Computed values

layered perovskite Sr2RuO4 (I4/mmm), Cl substituting for O (next to 1 Ru), 1 in 20
functional: N12
remark: doubtful: it includes the strain energy of another functional's geometry
ΔE_sub: 1.4 eV